Computed values

monoclinic Ta2NiSe7 (tantalum nickel selenide) (#12), structure optimized with r2SCAN, axes chosen so that c > a > b by PBEsol + Boltzmann transport with a constant mean free path (remark: the same calculation in r2SCAN missed its lab check; without dispersion, so weakly bound layers or chains may lie too far apart; so anisotropic that a polycrystal's value can lie far from the mean) → apparent carrier conc. n_Hall at 295 K (from magnitude of avg. R_H) 0.207 ×10²² cm⁻³, Hall mobility per nanometre of carrier mean free path (T = 295 K) 2.88 cm²/Vs
orthorhombic Nb7B4C4 (#71), crystal structure from r²SCAN, cell edges a, b, c in order of increasing length by PBEsol + Boltzmann transport with a constant mean free path (remark: the same calculation in r2SCAN missed its lab check; so anisotropic that a polycrystal's value can lie far from the mean) → apparent carrier conc. n_Hall at 295 K (from magnitude of avg. R_H) 1.08 ×10²² cm⁻³, Hall mobility per nanometre of carrier mean free path (T = 295 K) 2.88 cm²/Vs